First-principles data

With HSE, we obtain for TaRh2B4 (space group Immm) a theoretical electronic band gap of 0.0 eV.
Calculations on ordered Mg0.75Zn0.25S0.5Te0.5 (space group R3m) with GGA-PBEsol yield a cell volume per atom of 26 A^3/atom.
With GGA-PBEsol, we obtain for TiCuGaAl (space group Pmmm) a lowest zone-center optical phonon frequency (negative if imaginary) of 136.9 cm^-1, an electron-phonon mass enhancement parameter λ of 0.192 and a 300 K electron mean free path of 12.47 nm.
With GGA-PBEsol, we obtain for ordered MnIn0.5Ga0.5 (space group P4/mmm) (using the Ti2InGa cell parameters) a near-Fermi-level density of states (DOS, window half-width ≈ 0.2 eV) of 0.698 states/eV per atom, an avg. Fermi velocity vF of 3.292 10⁵ m/s, a spin polarisation in the vicinity of the Fermi level of -19.34 % and a largest local spin magnetic moment μ_spin of 3.048 μ_B.
With optB88-vdW, we obtain for OsSi4P4 (space group P1) (remark: doubtful: it includes the strain energy of another functional's geometry) a ΔEf of -0.3 eV per atom.
With GGA-PBEsol, we obtain for Zr3Te (space group P4/mmm) (remark: without LO-TO splitting) an ω_max(Γ) of 212 cm^-1.
Calculations on C2N2 (space group Pbca) (at 4 GPa) with MACE-MPA-0+D3(BJ) (machine-learned potential) (remark: doubtful: it relaxed to a cell whose proportions differ from the given one's by over 8%) yield a lowest zone-center optical phonon frequency (negative if imaginary) of 87.43 cm^-1.
Calculations on W2MoPd (space group P4/mmm) with HSE yield a single-crystal elastic constant C13 of 242.7 GPa, a single-crystal elastic constant C33 of 350.6 GPa, a single-crystal elastic constant C44 of 104.0 GPa, an isotropic Poisson ratio (VRH) of 0.362, a longitudinal wave velocity of the polycrystalline aggregate of 5.124 km s⁻¹ and a transverse elastic wave velocity in the polycrystal of 2.384 km s⁻¹.
Calculations on Co3Ag2Cu (space group C2/m) (on the lattice of Co3Ag2Al) with BEEF-vdW yield a magnetization M of 0.8 μB/atom.
With WC, we obtain for ScMn2Si2 (space group I4/mmm) a magnetization M of 0.7 μB/atom.
Calculations on Ta2Mo3 (space group Fmmm) with rev-vdW-DF2 yield a ΔEf of -0.1 eV per atom.
With GGA-PBEsol, we obtain for ordered CaSe0.8Te0.2 (space group I4/m) (remark: doubtful) an average electron effective mass of 0.37 m_0.